First-principles data

Crystal, Symmetry, Method, Formation enthalpy [eV atom⁻¹]
Ag2Se3STa2O14, Pm, MACE-MPA-0+D3(BJ) (machine-learned potential), -1.57
Ti2NbB4, Immm, r²SCAN, -0.95
Au6In5Bi, R32, r²SCAN, -0.24
KBiO2, C2/c, MACE-MPA-0 (machine-learned potential), -1.53